r²SCAN with semicore states run on amorphous In-Ga-Zn-O (In:Ga:Zn = 4:1:1), In atom (bonded to 5 O at 1.99 to 2.40 Å), pristine, quenched model 2 (remark: such values missed their lab check, which had only other elements; a learned potential made the glass) finished: ¹¹⁵In NMR quadrupolar coupling parameter C_Q = 376 MHz
LAK on r²SCAN geometries run on amorphous In-Ga-Zn-O (In:Ga:Zn = 4:2:3), In atom (bonded to 6 O at 2.09 to 2.29 Å), pristine, quenched model 5 (remark: such values missed their lab check, which had only other elements; a learned potential made the glass; the sign means little, as η is near 1) finished: ¹¹⁵In NMR quadrupolar coupling parameter C_Q = 193 MHz
r²SCAN with semicore states run on amorphous InGaZnO4, In atom (bonded to 5 O at 2.05 to 2.25 Å), defect-free, quenched sample 5 (remark: such values missed their lab check, which had only other elements; a learned potential made the glass) finished: ¹¹⁵In NMR quadrupolar coupling parameter C_Q = -181 MHz
HSE06 on r²SCAN geometries run on amorphous InGaO_x (In/Ga = 2/1), In atom (bonded to 6 O at 2.09 to 2.34 Å), pristine, quenched model 1 (remark: such values missed their lab check, which had only other elements; a learned potential made the glass) finished: ¹¹⁵In NMR quadrupolar coupling parameter C_Q = -157 MHz
LAK on r²SCAN geometries run on amorphous In-Ga-Zn-O (In:Ga:Zn = 2:1:1), In atom (bonded to 6 O; 3.44 Å from the defect) at an O vacancy holding one H (charge -1; as H on metal; the missing O was bonded to 1 In, 1 Ga and 1 Zn; nearest metals In at 2.2 Å, In at 2.6 Å, Ga at 3.3 Å, Zn at 3.6 Å and Ga at 3.8 Å) (remark: such values missed their lab check, which had only other elements; a learned potential made the glass; it may ionize in a larger cell; metals trap two of the electrons, and in HSE06 such forms are almost never as stable as charge +1; includes a lasting rearrangement of the glass) finished: ¹¹⁵In NMR quadrupolar coupling parameter C_Q = -135 MHz
HSE06 on r²SCAN geometries run on amorphous InGaO_x (In/Ga = 1/1), In atom (neighbours O at 2.07, 2.08, 2.16 and 2.27 Å; H at 1.89 Å; nearest metal Ga at 2.95 Å; 1.89 Å from the defect) at interstitial H (charge -1; as H on metal; nearest metals In at 1.9 Å, In at 2.0 Å, Ga at 2.6 Å, In at 2.9 Å and Ga at 3.4 Å) (remark: such values missed their lab check, which had only other elements; a learned potential made the glass; usually not the lowest form at this charge; includes a lasting rearrangement of the glass) finished: ¹¹⁵In NMR quadrupolar coupling parameter C_Q = 220 MHz, electric-field-gradient (EFG) asymmetry η = 0.88
HSE06 on r²SCAN geometries run on amorphous In-Ga-Zn-O (In:Ga:Zn = 1:2:1), In atom (bonded to 6 O; 4.00 Å from the defect) at interstitial H (charge -1; as a hydroxyl; nearest metals Ga at 2.5 Å, Ga at 2.6 Å, Ga at 2.9 Å, Ga at 3.0 Å and Zn at 3.2 Å) (remark: such values missed their lab check, which had only other elements; a learned potential made the glass; metals trap two of the electrons, and in HSE06 such forms are almost never as stable as charge +1) finished: ¹¹⁵In NMR quadrupolar coupling parameter C_Q = 107 MHz
DFT-r2SCAN run on amorphous In-Ga-Zn-O (In:Ga:Zn = 3:1:2), In atom (bonded to 5 O; to 6 O without the defect; 2.46 Å from the defect) at an O vacancy (charge +2; the missing O was bonded to 3 In and 1 Ga; nearest metals Ga at 2.2 Å, In at 2.3 Å, In at 2.4 Å, In at 2.5 Å and Zn at 3.2 Å) (remark: such values missed their lab check, which had only other elements; a learned potential made the glass) finished: ¹¹⁵In NMR quadrupolar coupling parameter C_Q = -167 MHz, electric-field-gradient (EFG) asymmetry η = 0.49